First-principles data

- O vacancy with 2 H atoms added near the interface between orthorhombic Hf0.5Zr0.5O2(100) and amorphous SiO2, located 5.9 Å inside the orthorhombic Hf0.5Zr0.5O2 layer from interface 1: HISS (remark: one site in one model; the same calculation in HSE06 missed its lab check) E_t − E_V (+2/0, o-Hf0.5Zr0.5O2) 4.04 eV, E_t − E_V (0/-1, o-Hf0.5Zr0.5O2) 5.64 eV, E_t − E_V (-3/-4, o-Hf0.5Zr0.5O2) 6.38 eV
- an O vacancy with added 2 H near the interface of orthorhombic Hf0.5Zr0.5O2(100) on amorphous Al2O3, 0.0 Å into the amorphous Al2O3 from interface 1: HISS (remark: one site in one model; a metastable level in HSE06; the passivant doesn't stay bonded at the defect; a nearby site is lower; a lower state of another sort isn't counted; its depth differs with its charge; the same calculation in HSE06 missed its lab check) E_t − E_V (+4/+3, o-Hf0.5Zr0.5O2) 4.83 eV